When CH2CCHC on C/Ir(111) at an C precoverage of 3.9 atoms/nm² (slab cell with a surface area of 1.03 nm²) is calculated with optB88-vdW//rev-vdW-DF2 (remark: the same calculation in rev-vdW-DF2 missed its lab check on clean surfaces; the search may have missed a lower arrangement of the layer), the formation energy (reference species: CH4(g), H2(g)) is 4.58 eV and the coverage-induced change in adsorption energy from the clean surface (positive if weaker) is 0.84 eV.